Computed values

formula	symmetry	method	ΔEf [eV atom⁻¹]
Ta9Ir2Cu	P-3c1	DFT (r2SCAN)	-0.32